First-principles data

Within PBEsol, HfNiSi4 (P2/c) (at 12 GPa) is found to have a longest distance from Ni to its first shell of neighbours of 2.572 Å and a change in volume of -11.34 %.
Hf2TiNiSi8 (Pm) (+4.5% biaxial strain in the (001) plane) was studied in PBEsol, where its longest distance from Ni to its first shell of neighbours equals 2.477 Å and its strain normal to the (001) plane equals -4.691 %.
Within PBE, PtNiSi₂ (Pmc2₁, no. 26) ([001] axis strained uniaxially by -3%) is found to have a longest distance from Ni to its first shell of neighbours of 2.850 Å and a mean transverse strain of 0.976 %.
Within PBE, ScNbNi₂ (Pm, no. 6) ([001] axis strained uniaxially by -1.5%) is found to have a longest distance from Ni to its first shell of neighbours of 3.062 Å and a mean transverse strain of 0.670 %.
Ni₂PAs (C2/m, no. 12) (under biaxial strain of +0.8% in the (100) plane) was studied in PBEsol, where its longest distance from Ni to its first shell of neighbours equals 2.644 Å and its strain normal to the (100) plane equals -0.682 %.
Fe₃CoPdNi (Cm, no. 8) ([001] axis strained uniaxially by +1.2%) was studied in PBEsol, where its longest distance from Ni to its first shell of neighbours equals 2.665 Å and its mean transverse strain equals -0.412 %.
Ni₃Cu₃Sn₂ (Pmm2, no. 25) was studied in PBE, where its longest distance from Ni to its first shell of neighbours equals 2.818 Å.
Within PBE, CoPt₄Ni₃Si₈ (Pm, no. 6) ([001] axis strained uniaxially by +0.8%) (remark: doubtful: the result may have an error that comes from the set-up or the analysis) is found to have a longest distance from Ni to its first shell of neighbours of 2.783 Å.
Within PBEsol, LiNiO₂ (C2/m, no. 12) (remark: doubtful) is found to have a longest distance from Ni to its first shell of neighbours of 2.101 Å.
PtNi₃Ge₂Si₂ (Pm, no. 6) ([001] axis strained uniaxially by -4.5%) was studied in PBE, where its longest distance from Ni to its first shell of neighbours equals 2.874 Å and its mean transverse strain equals 1.529 %.
Within PBEsol, Ni₃Cu₄ (C2/m, no. 12) ([010] axis strained uniaxially by +1%) is found to have a longest distance from Ni to its first shell of neighbours of 2.513 Å and a mean transverse strain of -0.330 %.
VPtNi (Imm2) was studied in PBE, where its longest distance from Ni to its first shell of neighbours equals 2.752 Å.
NbNi3 (Pmmn) (+0.75% biaxial strain in the (001) plane) was studied in PBEsol, where its longest distance from Ni to its first shell of neighbours equals 2.655 Å and its strain normal to the (001) plane equals -0.656 %.
PdNi₃Si₄ (Pm, no. 6) ([100] axis strained uniaxially by -1%) was studied in PBE, where its longest distance from Ni to its first shell of neighbours equals 2.791 Å and its mean transverse strain equals 0.324 %.
Within PBE, NiPt₃Pd₂Au₂ (Fmm2, no. 42) (under biaxial strain of +1.5% in the (010) plane) is found to have a longest distance from Ni to its first shell of neighbours of 2.920 Å and a strain normal to the (010) plane of -1.395 %.
Within PBE, Au₂Ni₃Sn₂ (C2/m, no. 12) ([001] axis strained uniaxially by +1.5%) is found to have a longest distance from Ni to its first shell of neighbours of 2.733 Å and a mean transverse strain of -0.677 %.